Calculated properties

baddeleyite-type HfO$_{2}$, point defect N$_{i}$, total magnetic moment 1 μB for q = +2 and 0 μB for q = +1
functional: DD-r2SCAN
remark: such values missed their lab check
relaxation energy in charge state +2, from the equilibrium geometry of charge state +1: 1.91 eV
electron–phonon coupling strength (Huang–Rhys factor) in charge state +2, from the geometry of charge state +1: 56
effective phonon frequency ħΩ for charge state +2 in the +2/+1 configuration coordinate diagram: 31 meV
relaxation energy in charge state +1, from the equilibrium geometry of charge state +2: 2.13 eV
electron–phonon coupling strength (Huang–Rhys factor) in charge state +1, from the geometry of charge state +2: 41
effective phonon frequency ħΩ for charge state +1 in the +2/+1 configuration coordinate diagram: 49 meV